Simulation summary

We ran LAK on r2SCAN geometries on cubic BN (F-43m) with Si/(Si+N) = 6.25% (5.3×10²¹ cm⁻³) (periodic array of neutral dopants, at the undoped r2SCAN lattice, site symmetry -43m, no spin-orbit coupling) (remark: not checked against measurements; another form is close in energy, and other methods may prefer it; its carriers are neither clearly free nor bound; the valence band edge is ill-defined) and found that its calculated mean energy of the majority-spin Si p level in the gap (above the valence band edge) is 1.19 eV, its calculated bottom of the majority-spin Si p level in the gap (above the valence band edge) is 0.91 eV, its calculated top of the majority-spin Si p level in the gap (above the valence band edge) is 1.51 eV, its filling of the majority-spin Si p level in the gap is 100 % and its share on Si of the majority-spin Si p level in the gap is 28 %.